## orthorhombic ordered W$_{0.5}$Mo$_{0.5}$N [Pmm2], -2% (100) biaxial strain
DFT (PBE) results
lattice constant a: 2.910 Å
lattice constant b: 2.819 Å
lattice constant c: 4.881 Å
density: 12.76 g/cm³
mean distance to the nearest neighbour: 2.156 Å
shortest distance from N to its first shell of neighbours: 2.131 Å

## hexagonal Cu1 Pd2 Sn1 [P$\bar{6}$m2]
DFT (PBEsol) results
lattice constant a: 3.843 Å
lattice constant c: 5.509 Å
density: 9.310 g/cm³
mean distance to the nearest neighbour: 2.599 Å
measured: Cu1 Pd2 Sn1 (cabriite, Pmmm): density = 10.7 g/cm³ (calculated from measured cell, X-ray)